DFT results

compound & space group & theory & result \\
\hline
K2 Li14 O14 Zr3 & Immm, No. 71 & DFT (r2SCAN) & mean Bader charge (K) 0.84 e; mean Bader charge (Li) 0.88 e; mean Bader charge (Zr) 2.59 e; mean Bader charge (O) -1.55 e \\
La4 N3 & R$\bar{3}$m, No. 166 & r²SCAN+rVV10 & mean Bader charge (La) 1.40 e; mean Bader charge (N) -1.82 e \\
TaRh2Au & Pmmn & DFT (r2SCAN) & mean Bader charge (Ta) 1.61 e; mean Bader charge (Rh) -0.48 e; mean Bader charge (Au) -0.64 e \\
Hf1 Te4 Tl4 & R$\bar{3}$, No. 148 & r²SCAN+rVV10 & mean Bader charge (Tl) 0.43 e; mean Bader charge (Hf) 1.82 e; mean Bader charge (Te) -0.89 e \\
Nb1 Ti1 Zr1 & Pm, No. 6 & DFT (r2SCAN) & mean Bader charge (Zr) 0.12 e; mean Bader charge (Ti) 0.49 e; mean Bader charge (Nb) -0.61 e \\
C6H6FeN3O2S & P-1 & r²SCAN+rVV10 & mean Bader charge (Fe) 0.99 e; mean Bader charge (C) 0.15 e; mean Bader charge (O) -0.44 e; mean Bader charge (N) -0.39 e; mean Bader charge (H) 0.07 e; mean Bader charge (S) -0.25 e \\
Au2 Ga2 Pt1 Sn2 & C2/m, No. 12 & DFT (r2SCAN) & mean Bader charge (Pt) -1.07 e; mean Bader charge (Au) -0.72 e; mean Bader charge (Ga) 0.48 e; mean Bader charge (Sn) 0.78 e \\
Cl10 La6 Re1 & P1, No. 1 & r²SCAN+rVV10 & mean Bader charge (La) 1.67 e; mean Bader charge (Re) -2.20 e; mean Bader charge (Cl) -0.78 e \\
NaLiMoO4 & Cmcm & DFT (r2SCAN) & mean Bader charge (Na) 0.89 e; mean Bader charge (Li) 0.91 e; mean Bader charge (Mo) 2.69 e; mean Bader charge (O) -1.12 e \\
YbPb3 & Pm-3m & DFT (r2SCAN) & mean Bader charge (Yb) 1.31 e; mean Bader charge (Pb) -0.44 e \\
Be1 H5 Rb3 & I4/mcm, No. 140 & DFT (r2SCAN) & mean Bader charge (Rb) 0.80 e; mean Bader charge (Be) 1.61 e; mean Bader charge (H) -0.80 e \\
YSeF & P63/mmc & DFT (r2SCAN) & mean Bader charge (Y) 2.15 e; mean Bader charge (Se) -1.32 e; mean Bader charge (F) -0.82 e \\
CuMgAs2O7 & P21/c & r²SCAN+U & mean Bader charge (Cu) 1.33 e; mean Bader charge (Mg) 1.79 e; mean Bader charge (As) 2.88 e; mean Bader charge (O) -1.27 e \\
Am2 Hf2 O7 & Fd$\bar{3}$m, No. 227 & DFT (r2SCAN) & mean Bader charge (Am) 2.11 e; mean Bader charge (Hf) 2.72 e; mean Bader charge (O) -1.38 e \\
Cl6 Li1 Re1 & C2/m, No. 12 & r²SCAN+rVV10 & mean Bader charge (Li) 0.90 e; mean Bader charge (Re) 1.97 e; mean Bader charge (Cl) -0.48 e \\
C$_{10}$H$_{12}$CdO$_8$ & C2/c, No. 15 & r²SCAN+rVV10 & mean Bader charge (Cd) 1.40 e; mean Bader charge (H) 0.27 e; mean Bader charge (C) 0.52 e; mean Bader charge (O) -1.24 e \\
Er$_2$Mo$_3$O$_{10}$(SeO$_3$)$_2$·H$_2$O & P2$_1$/m, No. 11 & DFT (r2SCAN) & mean Bader charge (Er) 2.33 e; mean Bader charge (Mo) 2.83 e; mean Bader charge (H) 0.63 e; mean Bader charge (Se) 2.13 e; mean Bader charge (O) -1.10 e \\
Al1 Mg30 O32 V1 & P4/mmm, No. 123 & r²SCAN+U & mean Bader charge (Mg) 1.74 e; mean Bader charge (Al) 2.56 e; mean Bader charge (V) 1.43 e; mean Bader charge (O) -1.75 e \\
Cs3AuCl2 & Immm & r²SCAN+rVV10 & mean Bader charge (Cs) 0.83 e; mean Bader charge (Au) -0.78 e; mean Bader charge (Cl) -0.85 e \\
C$_{14}$H$_8$N$_2$ & C2/c, No. 15 & r²SCAN+rVV10 & mean Bader charge (C) 0.13 e; mean Bader charge (H) 0.09 e; mean Bader charge (N) -1.29 e \\
C$_{16}$H$_{26}$Cu$_2$N$_4$O$_{12}$ & P$\bar{1}$, No. 2 & r²SCAN+rVV10 & mean Bader charge (N) -0.72 e; mean Bader charge (H) 0.25 e; mean Bader charge (Cu) 1.19 e; mean Bader charge (C) 0.55 e; mean Bader charge (O) -1.23 e \\
TiCu & P4mm & DFT (r2SCAN) & mean Bader charge (Ti) 0.96 e; mean Bader charge (Cu) -0.87 e \\
LiVPt6 & P4/mmm & DFT (r2SCAN) & mean Bader charge (Li) 0.87 e; mean Bader charge (V) 1.46 e; mean Bader charge (Pt) -0.39 e \\
Eu1 F6 Fr2 Tl1 & Fm$\bar{3}$m, No. 225 & DFT (r2SCAN) & mean Bader charge (Fr) 0.93 e; mean Bader charge (Tl) 0.88 e; mean Bader charge (Eu) 2.23 e; mean Bader charge (F) -0.83 e \\